We ran r2SCAN-L on ordered Sc3Al0.5Ga0.5O (Fmmm, No. 69) and found that its calculated band gap is 0.00 eV.